Computed values

Formula  Space group  Case  Functional  Remark  Result
amorphous SiO2 with 4.1 OH per nm²  -  band of the bend of OH bonded to Si (mixed with the Si-O stretch of OH bonded to Si; 3 modes per cell) at the reacting site after the step O-H* + O-HfBr3* → (O)2HfBr2* + HBr (earlier: HfBr4 binds at O-H and loses Br as HBr), 1.5 nm² cell  PBEsol  such values missed their lab check in r2SCAN+rVV10; one small patch, and a learned potential made the glass; the product may have lower forms; less sure, as it couples to atoms that were held  ω_harm (intensity-weighted mean) 852 1/cm
amorphous InGaZnO₄ generated with a cooling rate of 3 K/ps  -  O atom (bonded to 3 In and 1 Ga; 3.21 Å from the defect) at interstitial H (charge -1; as H on metal; nearest metals In at 1.8 Å, Zn at 2.5 Å, Ga at 2.9 Å, In at 3.1 Å and Ga at 3.1 Å)  r2SCAN  not checked against measurements; a learned potential made the glass; usually not the lowest form at this charge; includes a lasting rearrangement of the glass; without the cell's charged background, about 0.2 eV higher per unit of positive charge; with the core hole its sign may differ  O 1s BE shift (initial state only) vs. mean O BE of the defect-free film 0.27 eV; initial-state oxygen 1s core-electron binding energy minus that of the same atom without the defect -0.21 eV
anatase (titanium dioxide)  -  vanadium dopant on a Ti site, charge 0, spin 1/2, about Cs symmetry, nucleus: O with 2 Ti at 1.91 to 1.96 Å and 1 V at 2.00 Å, 2.0 Å from the atom with the most spin  DD-PBE0 on HSE06 geometries  -  a_iso(¹⁷O) 3.08 MHz; A_dip(¹⁷O) (A∥ = A_iso + 2A_dip) -0.94 MHz; ¹⁷O NQCC -1.85 MHz; Voronoi spin population of the atom -0.001 electrons
one Pb atom on free-standing single-layer 1T-PtSe₂ with one Pt atom removed  -  adsorption minimum, atom coming from beneath the sheet  r2SCAN+rVV10  this method missed its lab check; the atom pulls one of the sheet's from its place  vertical displacement from the sheet midplane, upward positive -1.94 Å
elementary step Si₃H₈* → SiH₃SiHSiH₃* + H* on the Si termination of Mo₃Si(110) at 8.9 nm⁻² Cl precoverage  -  lateral cell area: 1.35 nm²  RPBE//rev-vdW-DF2  the saddle has no imaginary mode on a rigid slab; the layer rearranges into a higher form than its reference, and a lower one may exist; the barrier may be too low, as DFT didn't follow the whole path; the saddle is mainly another motion than the bond's breaking; the reactant is unbound in this method, so this means little  barrier height from the adsorbed reactant to the transition state 3.74 eV
AlN(101̄0) slab with each top Al terminated by a single NH₂ and each top N by a single H  -  surface N atom (bonded to 3 H and Al; donating 2 H bonds to F, donating an H bond to N; 0.1 Å above the adsorbate-free surface's top heavy atom) beside intact adsorbed WF6, surface coverage 1.08 nm⁻²  r2SCAN+rVV10  at best metastable, as a reacted form is lower; a bond of the surface opens  min. N-H bond distance 1.02 Å; maximum bond distance r_max(N–H) 1.05 Å; N–Al bond length 1.92 Å; H···F length of the shortest donated hydrogen bond 1.89 Å; H···N distance as donor D in D–H···N 1.82 Å
second intermediate in the aqueous cleavage of the Si-F bond of Si(OH)3-F by water  -  6 further explicit waters, in pure water, associative path; at this point: adduct  B3LYP-D4/C-PCM  -  Si–F distance to the leaving group 1.797 Å
hydroxylated monoclinic HfO2(001), with 7.6 bridging OH per nm²  -  C atom (bonded to H, O and 2 C) of intact adsorbed iPrOH, coverage 0.95 per nm²  HSE06 ΔSCF on r2SCAN+rVV10 geometries  not checked against measurements  C 1s CLS vs. gaseous iPrOH (C bonded to H, O and 2 C) -0.12 eV
gas-phase addition W((CH3)3CN)2(N(CH3)2)2 + HCl → W((CH3)3CNH)((CH3)3CN)(N(CH3)2)2Cl  -  -  transition-state theory with Eckart tunneling on PW6B95-D3(BJ)//ωB97X-D3(BJ)  not checked against measurements; overstated, as the saddle lies below the reactants; may be far slower at low pressure  log10 of the high-pressure-limit rate constant (cm³ molecule⁻¹ s⁻¹) at 100 °C -10.0; log10 of the high-pressure-limit rate constant (cm³ molecule⁻¹ s⁻¹) at 200 °C -10.7; log10 of the high-pressure-limit rate constant (cm³ molecule⁻¹ s⁻¹) at 300 °C -11.2; log10 of the high-pressure-limit rate constant (cm³ molecule⁻¹ s⁻¹) at 400 °C -11.5
one Al adatom on strained Mo(110) (εxx = εyy = +3%)  -  -  PBEsol  not checked against measurements  adatom migration barrier for hopping in the most favourable direction 0.468 eV
interstitial C near the interface of nitrided SiO2 on 4H-SiC(11-20)  -  0.9 Å into the amorphous SiO2 from interface 2, bonded to 1 N at charge +2, bonded to 1 H + 1 O + 2 Si at charge -2  TASK  one site in one model; shallow levels aren't counted; the defect moves or rebonds away from this site  lowest-formation-energy charge state with the Fermi level at the valence band edge of 4H-SiC 1 e; stable charge state for EF at the 4H-SiC conduction band minimum -1 e
hexagonal gallium nitride  -  Be_{Ga}-Zn_{Ga} pair, total magnetization (μB): 1 for q = +1, 0 for q = 0  r2SCAN + one-dimensional multiphonon theory with HSE06 coupling  one charge is never the lowest (negative U); other routes probably dominate; such values missed their lab check badly, and real capture can be far faster  σn(T = 300 K) for direct multiphonon capture of an electron at a defect of charge +1 9.4e-19 cm²
amorphous Ga-Zn mixed oxide with a molar Ga-to-Zn ratio of 1:2  -  O atom (bonded to 1 Ga and 3 Zn; to 2 Ga and 1 Zn without the defect; 2.58 Å from the defect) at interstitial H (charge -1; as H on metal; nearest metals Ga at 1.6 Å, Ga at 2.4 Å, Zn at 3.0 Å, Zn at 3.2 Å and Zn at 3.3 Å)  r2SCAN  such values missed their lab check; a learned potential made the glass; usually not the lowest form at this charge; includes a lasting rearrangement of the glass  NQCC C_Q for ¹⁷O 3.24 MHz; quadrupole asymmetry parameter η 0.76
3C-silicon carbide  -  Cu_{Si}, polytype: 3C, defect charge: 0, total spin: 3/2, approx. defect point group: Td  r2SCAN on HSE06 geometries  -  sum of C atomic spin populations 2.16 electrons; sum of Cu atomic spin populations 0.69 electrons; sum of Si atomic spin populations 0.15 electrons
rhodium silicide  Pnma, #62  W diffusing by the vacancy mechanism, substitutional on the Rh site, paired with a Rh vacancy, b < a < c setting  optB86b-vdW on r2SCAN geometries  the same calculation in r2SCAN missed its lab check; an upper bound  activation energy for diffusion with a frozen-in vacancy concentration 2.42 eV
P on W's site in amorphous Ru46W28N26  -  mean over sites  RPBE on r2SCAN geometries  not checked against measurements; a learned potential made the glass; only 2 sites gave a value; sites were chosen for an easy hop of the host's atom  energy barrier for hopping into an adjacent W vacancy 1.57 eV
splitting of surface-bound CoH(PF₃)₄ into surface-bound Co(PF₃)₄ and H on the Co/Si-terminated (100) face of CoSi already carrying 3.8 adsorbed iodine atoms per square nanometer  -  lateral cell area: 1.56 nm²  r2SCAN+rVV10//rev-vdW-DF2  the same calculation in rev-vdW-DF2 missed its lab check on clean surfaces' barriers; the search may have missed a lower arrangement of the layer; the slab's lower magnetic state isn't used  barrier height from the adsorbed reactant to the transition state 0.82 eV
single Co adatom at a close-packed step of Ir(100)  -  -  r2SCAN+rVV10  this method missed its lab check on barriers  energy barrier for adatom hops across the upper terrace 0.952 eV; hopping activation energy along the base of the step 0.748 eV; step-descent barrier by hopping, from the upper step edge 1.174 eV; Schwoebel barrier for hopping over the step edge (descent saddle less terrace saddle) 0.314 eV; Eex for descent of the step (from the upper edge) 1.680 eV; additional step-edge barrier for exchange descent, taken as descent saddle energy minus terrace saddle energy 0.819 eV
aqueous conversion of [Te(C3H3O4)(OH)3] (seesaw, singlet, ligand bound by 1 carboxyl O, protonated at carboxyl O) to [Te(C3H3O4)(OH)3(H2O)] (square pyramidal, singlet, ligand bound by 1 carboxyl O, protonated at carboxyl O)  -  balanced by liquid water; ligand, in any protonation state: malonate  ωB97M-V/SMD//B3LYP-D4 with no outer waters  not checked against measurements  standard-state Gibbs free energy change (25 °C) 14.8 kJ mol⁻¹
am-Ga₂O₃  -  Ga atom (neighbours O at 1.85, 1.86 and 1.94 Å; H at 1.49 Å; nearest metal Ga at 2.91 Å; 1.49 Å from the defect) at interstitial H (charge -1; as H on metal; nearest metals Ga at 1.5 Å, Ga at 2.5 Å, Ga at 2.8 Å, Ga at 3.2 Å and Ga at 3.4 Å)  LAK on r2SCAN geometries  such values missed their lab check; a learned potential made the glass; usually not the lowest form at this charge  ⁷¹Ga QCC (C_Q) -46.3 MHz; quadrupole asymmetry parameter η 0.09
(100) germanium with a 2×1 dimer reconstruction and every dimer atom singly H-terminated  -  etch step (*Ge)2GeI2 → the surface without it + GeI2(g) (GeI2 leaving; once the site has reacted with 1 HI), 1.28 nm² slab model  transition-state theory on HSE06-D3(BJ)//r2SCAN+rVV10  r2SCAN+rVV10 missed its lab check on barriers; the products lie above the transition state; the saddle may be that of another motion  log10 of the barrier-crossing rate constant in s⁻¹ at 25 °C -17.6; log10 of the barrier-crossing rate constant in s⁻¹ at 250 °C -4.0; log10 of the barrier-crossing rate constant in s⁻¹ at 600 °C 3.3
a single Ir adatom on fluorinated α-Al2O3(0001), with 15.3 bridging F per nm²  -  unreacted with the surface  HSE06+D3(BJ)//r2SCAN+rVV10  the same calculation in r2SCAN+rVV10 missed its lab check  energy required to remove the adatom from the surface to vacuum as a free atom 0.35 eV
gaseous AlMe3(NMe3)  -  name: trimethyl(trimethylamine)aluminium  binary-encounter-Bethe (BEB) theory on G0W0 levels//ωB97X-D3(BJ)  not checked against measurements  k_ion (Maxwellian electrons, kBT = 2 eV) 6.8e-16 m³/s; k_ion (Maxwellian electrons, kBT = 3 eV) 5.4e-15 m³/s; k_ion (Maxwellian electrons, kBT = 5 eV) 3.5e-14 m³/s; k_ion (Maxwellian electrons, kBT = 10 eV) 1.8e-13 m³/s
ordered Hf₀.₅Zr₀.₅O₂  Pc, #7  Ga_{Hf}-Y_{Zr} pair, polar orthorhombic phase, Hf and Zr in alternate (001) planes, charge -1, spin 1/2, about C1 symmetry, nucleus: Zr with 7 O at 2.00 to 2.30 Å, 3.15 Å from the atom with the most spin  HSE06  this charge is never the stable one; the isotropic part is numerically unsure by about 3 MHz; the isotropic part lacks core polarization  ⁹¹Zr hyperfine interaction tensor eigenvalue closest to zero 2.04 MHz; A(⁹¹Zr) principal value (middle in magnitude) 2.33 MHz; ⁹¹Zr principal hyperfine coupling constant of largest magnitude 2.34 MHz
(100) silicon with a 2×1 dimer reconstruction and every dimer atom singly H-terminated  -  etch step (*Si)2(*SiH)SiH + I(g) → (*Si)2(*SiH)Si• + HI(g) (I• taking H), 1.18 nm² slab model  RPBE//r2SCAN+rVV10  r2SCAN+rVV10 missed its lab check on barriers; a lower path may exist; semilocal DFT tends to lower or remove radicals' barriers; the gas has taken charge in one state, which semilocal DFT tends to put too low; the products lie above the transition state; the saddle covers only part of the step  activation energy from the adsorbed state 0.07 eV; overall activation energy (maximum energy rise from any state to any later state, desorption included) 0.11 eV
Al3Ti  I4/mmm  antisite disorder, D022 structure, long-range order parameter 0.00, where 1 is ordered and 0 random, begun with parallel moments  PBEsol  a cell changed shape, which a film might not allow; relaxed without spin  approximate Ti share of the projected DOS at the Fermi level 83 %; approximate Al share of the projected DOS at the Fermi level 17 %
O₃ on acac-precovered Ru(101̄5) (1.8 acac/nm²)  -  1.69 nm² cell, acac: acetylacetonate  rev-vdW-DF2  this method missed its lab check on clean surfaces; the program warned about an electronic state; includes a transfer of charge that depends on the cell, and is probably overstated; an adsorbed state may be short-lived; only a state on top of the layer, and a chemisorbed one may have been missed; it may split as it lands  adsorption energy, with more negative values meaning stronger binding -0.74 eV
antimonselite (antimony selenide)  -  Clᵢ, atoms exchanged with reservoirs of the pure elements  rev-vdW-DF2 with HSE06 band edges  a lower state may be missing; not converged with the cell's size; not checked against measurements  defect formation energy E^f for a mid-gap Fermi level -0.18 eV; favoured charge state with the Fermi energy at the middle of the band gap -1 e
hexagonal lanthanum oxide  -  Ge_{La}-V_{O} pair, charge 0, spin 1/2, on the O site with 4 La at a mean 2.39 Å, about Cs symmetry, nucleus: La with 6 O at 2.36 to 2.56 Å, 3.97 Å from the atom with the most spin, mean of 2 alike  PBEsol on HSE06 geometries  this charge is never the stable one; the isotropic part lacks core polarization  isotropic hyperfine constant a_iso of ¹³⁹La 40.9 MHz; ¹³⁹La dipolar hyperfine term A_dip (A∥ = A_iso + 2A_dip) 5.65 MHz
isolated slab with 6 metal-atom layers built from bulk ferroelectric Pca21 ZrO₂ in the (100) orientation  -  polar axis c, 1×2 cell, bare, doped with 1 Y for Zr and 1 interstitial H per 51 Å² cell, dopants in the middle layers  one-shot HSE06 on r2SCAN+rVV10 orbitals and geometries  not checked against measurements; the doped film is only metastable; the k-mesh can miss a band edge  ionization energy (IE) on the side with the higher vacuum energy 8.35 eV; E_vac − E_VBM at the surface with the lower E_vac 7.99 eV; electron affinity of the surface with the higher vacuum level 3.47 eV; electron affinity relative to the lower of the film's two vacuum levels 3.11 eV; calculated electronic band gap (counting any surface states) 4.9 eV
[Ce(H₂PO₄)(H₂O)₇]²⁺ + H₂PO₄⁻ = [Ce(H₂PO₄)₂(H₂O)₆]⁺ + H₂O (aqueous)  -  ligand, in any protonation state: phosphate  PBE0-D3(BJ)/SMD//B3LYP-D4 with 12 explicit outer waters  the same calculation in ωB97M-V/SMD missed its lab check; the method's mean absolute error on like measurements is 3.3 log units  common logarithm of the equilibrium binding constant at 25 °C 5.1
initially clean Rh(100) after adsorption of 10.5 Cl atoms per nm²  -  reaction HCl(g) → Cl(surface) + 1/2 H2(g), A = 1.15 nm² per surface cell  r2SCAN+rVV10  this method missed its lab check; its electronic state is in doubt; r2SCAN+rVV10's magnetism here may be an artefact  mean ΔE_rxn from zero up to this coverage -1.08 eV